isolated Cr adatom at the A step of stepped Al(111) (square microfacet)
functional: transition-state theory on RPBE with r²SCAN+rVV10's prefactor
remark: the same calculation in r2SCAN+rVV10 missed its lab check on barriers; the prefactor is assumed, and may be tenfold off; only a scale, as the barrier is under 3 kT
single-path rate of adatom descent at the step via atomic exchange at 25 °C: 2.2e+11 s⁻¹
single-path rate of adatom descent at the step via atomic exchange at 100 °C: 3.5e+11 s⁻¹
single-path rate of adatom descent at the step via atomic exchange at 250 °C: 5.8e+11 s⁻¹
single-path rate of adatom descent at the step via atomic exchange at 400 °C: 7.7e+11 s⁻¹